Computed values

formula; case; theory; remark; core-level shift (CLS) of N 1s referenced to the N atom with 2 C and one Hf as nearest neighbors in an isolated Hf(NMe2)4 molecule [eV]; initial-state component of the N 1s XPS chemical shift with respect to N bonded to 2 C and Hf in gaseous tetrakis(dimethylamido)hafnium [eV]; ΔBE_final-state(N 1s) vs. N bonded to 2 C and Hf in Hf(NMe2)4(g) [eV]
α-cristobalite SiO2(101) with 4.9 single silanols per nm²; "N atom (in C6H18HfMgN3O; bonded to 2 C, Hf and Mg) of the adsorbed product of the step Mg-O-H* + Hf(NMe2)4 → Mg-O-Hf(NMe2)3* + HNMe2 (earlier: MgCp2 binds at O-H and loses Cp as CpH, then H2O replaces the grafted group's Cp with OH, releasing CpH), coverage 0.61 per nm²"; r2SCAN ΔSCF on r2SCAN+rVV10 geometries; "not checked against measurements; the product may have lower forms"; 0.97; 1.31; -0.34